Calculated properties

Q: What does EAM (force field) give for ZrTa (P-3m1) (remark: doubtful: it relaxed to a cell whose proportions differ from the given one's by over 8%)?
A: The shear modulus (Hill average) is 18.83 GPa, the Young's modulus (Hill average) is 53.47 GPa, the elastic constant C11 is 131.8 GPa, the elastic constant C12 is 116.7 GPa, the elastic constant C13 is 77.55 GPa and the elastic constant C33 is 190.9 GPa.

Q: What does DFT (PBEsol) give for Ga$_3$AlP$_3$As (Cm) (+3% uniaxial strain along [010], other dimensions held)?
A: The mean distance to the nearest neighbour is 2.380 Å, the shortest distance from Ga to its first shell of neighbours is 2.359 Å and the longest distance from Ga to its first shell of neighbours is 2.456 Å.

Task: estimate the PET-MAD-S 1.6 (machine-learned potential) result for Ta$_2$HfSnS$_4$ (P-6m2) (remark: without LO-TO splitting).
Answer: top optical phonon 409 cm-1

Q: What does DFT (PBEsol) give for Ga4AlN5 (I-4m2) (-0.75% biaxial strain in the (100) plane)?
A: The hole mass (harmonic mean over directions) is 0.436 m_e, the energy relative to the unstrained cell is 1.534 meV/atom and the mean in-plane stress, positive in tension is -2.999 GPa.

Task: estimate the DFT (r2SCAN) result for ordered Hf$_{0.25}$Zr$_{0.75}$O$_2$ (I-42m) (+0.75% biaxial strain in the (110) plane).
Answer: mean electron mass 0.87 m_e

Q: What does SCAN give for In$_4$Al$_2$As$_5$Sb (Cm)?
A: The mean electron mass is 0.04 m_e.

Q: What does PBE+D3 give for SnSi$_3$C$_2$Ge$_2$ (Amm2) (at 1.5 GPa)?
A: The density of states within about 0.2 eV of the Fermi level is 0.204 states/eV per atom.

Q: What does PET-OMat-S (machine-learned potential) give for Al$_4$NPSb$_2$ (R3m)?
A: The elastic constant C11 is -108.6 GPa, the elastic constant C12 is 235.7 GPa, the elastic constant C13 is 43.86 GPa, the elastic constant C33 is 147.3 GPa and the elastic constant C44 is 10.32 GPa.